Calculated properties

We ran PBEsol ΔSCF on HSE06 geometries on a Hf atom (bonded to 6 O at 1.97 to 2.40 Å; 3.1 Å from the defect's centre; 1.3 Å into the orthorhombic Hf0.5Zr0.5O2 from the interface) at an O vacancy with added N (charge +5; 1.4 Å into the amorphous SiO2 from the interface) in a stack of orthorhombic Hf0.5Zr0.5O2(100)/amorphous SiO2 stack (remark: atoms' shifts narrowly missed their lab check; one small model of the interface; the alloy is an ordered stand-in; includes a wider rearrangement of the stack; atoms move off their sites; a final state kept from drawing electrons into an empty level; the frozen core made Hf's shifts 21% too large in test molecules) and found that its chemical shift of the Hf 4f line relative to its mean in defect-free orthorhombic Hf0.5Zr0.5O2 is 1.24 eV, its ΔEIS(Hf 4f) relative to the mean line in defect-free o-Hf0.5Zr0.5O2 is 1.11 eV and its final-state relaxation contribution to the Hf 4f binding energy shift relative to the average for atoms inside pristine orthorhombic Hf0.5Zr0.5O2 is 0.13 eV.